compound, case, functional, remark, result
"OH* + * → H* + O* on Si-terminated tetragonal MoSi2(112), with * a surface site", -, RPBE//rev-vdW-DF2, the surface itself rearranges, activation barrier from the adsorbed reactant 1.73 eV
decomposition of chemisorbed or physisorbed CH2CH to surface-bound CH2C and H on Al/Sc-terminated Al3Sc(111), -, optB88-vdW//rev-vdW-DF2, the same calculation in rev-vdW-DF2 missed its lab check, activation barrier from the adsorbed reactant 1.03 eV
surface reaction PH_ads → H_ads + P_ads on the Si termination of IrSi(011) (cell parameters b < a < c), -, r²SCAN+rVV10//rev-vdW-DF2, the same calculation in rev-vdW-DF2 missed its lab check, activation barrier from the adsorbed reactant 0.40 eV
decomposition of adsorbed CH3N(CH)CH2CN(CH)CH3 to adsorbed CH3N(CH)CCH2 and adsorbed CH3NCH on Al/Co-terminated CoAl(110), -, rev-vdW-DF2, this method missed its lab check, activation barrier from the adsorbed reactant 0.48 eV
HCl* → Cl* + H* on Cl-precovered Rh(111) (7.0 Cl atoms/nm²), 1.01 nm² cell, rev-vdW-DF2, this method missed its lab check on clean surfaces' barriers, activation barrier from the adsorbed reactant 0.41 eV; reverse activation barrier from the separately adsorbed products 0.72 eV
surface reaction cyclo[C(CH2CH3)(SiI)CHCHCHCH](ads) → EtCp(ads) + SiI(ads) on Ru/Si-terminated RuSi(110) (CsCl structure), -, RPBE//rev-vdW-DF2, -, activation barrier from the adsorbed reactant 0.59 eV
the reaction CH3N(CH2)CH2CN(CH3)CH3* → CH3N(CH)CH2CN(CH3)CH3* + H* on Co(0001), -, optB88-vdW//rev-vdW-DF2, the same calculation in rev-vdW-DF2 missed its lab check, activation barrier from the adsorbed reactant 0.37 eV
the reaction NiCp(NO)* → Ni(Cp)* + NO* on Ni/Si-terminated NiSi(010) (axes b < a < c), -, RPBE//rev-vdW-DF2, -, activation barrier from the adsorbed reactant 0.30 eV; energy of the transition state relative to the gas-phase reactant -1.03 eV
"CH3NH2_ad → CH2NH2_ad + H_ad on TiSi2(021) (C49 phase, Si termination, axes b > c > a)", -, optB88-vdW//rev-vdW-DF2, the same calculation in rev-vdW-DF2 missed its lab check, activation barrier from the adsorbed reactant 1.25 eV; energy of the transition state relative to the gas-phase reactant 0.24 eV
the reaction CH3C(CH2)NC(CH3)NCCH3* → CH3CNC(CH3)NC(CH2)CH2* + H* on Ni-terminated δ-Ni2Si(100) (axes b < a < c), -, optB88-vdW//rev-vdW-DF2, the same calculation in rev-vdW-DF2 missed its lab check, activation barrier from the adsorbed reactant 0.93 eV
surface decomposition of SiCl2F* to SiCl2* + F* on the Si termination of CoSi2(111), -, optB88-vdW//rev-vdW-DF2, the same calculation in rev-vdW-DF2 missed its lab check, activation barrier from the adsorbed reactant 0.62 eV
the reaction H2* → 2 H* on Mo(110) precovered with 6.2 Br per nm², 1.12 nm² cell, optB88-vdW//rev-vdW-DF2, the same calculation in rev-vdW-DF2 missed its lab check on clean surfaces' barriers, "activation barrier from the adsorbed reactant 0.09 eV; reverse activation barrier from the separately adsorbed products 0.98 eV; energy of the transition state relative to the gas-phase reactant -0.18 eV; energy of the transition state less that on the clean surface, both relative to the gas 0.08 eV"